Simulation summary

Within BLYP, KCdCl2Br in P4/mmm is found to have a theoretical band gap E_g of 1.10 eV.
tetragonal In₃Sb₂As in I4/mmm was studied in hybrid DFT (HSE06), where its theoretical band gap E_g equals 0.00 eV.
Within HSE06@PBE, trigonal SrAlGeH in P3m1 (+2% biaxial strain in the (10-10) plane, other dimensions held) is found to have a theoretical band gap E_g of 1.13 eV.
triclinic Cu₄P₃S₄ in P1̄ (-1.6% biaxial strain in the (001) plane) was studied in DFT (LDA), where its theoretical band gap E_g equals 1.02 eV.
trigonal NiSn₄ in P3₁21 (on the lattice of IrSn4) was studied in DFT (PBEsol), where its theoretical band gap E_g equals 0.00 eV.
Within DFT (PBEsol), LaAu2SbAs in P4/nmm (on the lattice of LaPd2SbAs) is found to have a theoretical band gap E_g of 0.00 eV.
rhombohedral Ge₅Si₂ in R3m (at 1.5 GPa) was studied in LAK, where its theoretical band gap E_g equals 0.93 eV.
Within DFT (r2SCAN), tetragonal CaZrN₂ in P4/mmm (P2/m order with 67% unlike pairs) is found to have a theoretical band gap E_g of 0.00 eV.
monoclinic CdScAlSe₂Te₂ in C2 was studied in evGW@r²SCAN, where its theoretical band gap E_g equals 2.80 eV.
orthorhombic FeCoSi in Pnma (at 7.5 GPa) was studied in hybrid DFT (HSE06), where its theoretical band gap E_g equals 0.00 eV.
TaIr7 in Fm-3m was studied in hybrid DFT (HSE06), where its theoretical band gap E_g equals 0.00 eV.
Within DFT (LDA), Mg3BN3 in P4/mmm (+2% biaxial strain in the (001) plane) (remark: doubtful: the gap is so narrow that the bands may be crossed or inverted) is found to have a theoretical band gap E_g of 0.09 eV.
Within r²SCAN0, triclinic C₁₇H₁₅NO₄ in P1 is found to have a theoretical band gap E_g of 4.40 eV.
Within HSE06@PBE, LaTlTe2 in R-3m is found to have a theoretical band gap E_g of 1.44 eV.
Within sX-LDA, rhombohedral SnP in R3̄m is found to have a theoretical band gap E_g of 0.00 eV.
monoclinic MgHg₃S₄ in C2/m (on the lattice of MgHg3Se4) was studied in evGW0@r²SCAN, where its theoretical band gap E_g equals 1.74 eV.
tetragonal Sr₅Bi₂OTe in P4/mmm (on the lattice of Sr5Bi2OSe) was studied in DFT (r2SCAN), where its theoretical band gap E_g equals 1.12 eV.
Within DD-r²SCANH+SOC, tetragonal CCl₄ in I4̄2m is found to have a theoretical band gap E_g of 8.72 eV.
Within DSH, monoclinic ZnWO₄ in P2/c (at 10 GPa) is found to have a theoretical band gap E_g of 5.26 eV.
Within hybrid DFT (HSE06), trigonal Ta₂TiSiC₄ in P3m1 (+1% biaxial strain in the (10-10) plane) is found to have a theoretical band gap E_g of 0.00 eV.
WMoAs2Br2 in P3m1 (-1% biaxial strain in the (0001) plane) was studied in PBEsol+DMFT, where its theoretical band gap E_g equals 0.54 eV.
C6H8N2O2 in P21/c (+1% biaxial strain in the (010) plane) was studied in r²SCAN0, where its theoretical band gap E_g equals 4.13 eV.
tetragonal V₃PdCu in I4mm (+3% biaxial strain in the (001) plane, other dimensions held) was studied in MS1, where its theoretical band gap E_g equals 0.00 eV.
kawazulite (Bi₂SeTe₂) was studied in DFT (LDA), where its theoretical band gap E_g equals 0.00 eV. Measurements on it find a band gap of 0.3 eV (n-type).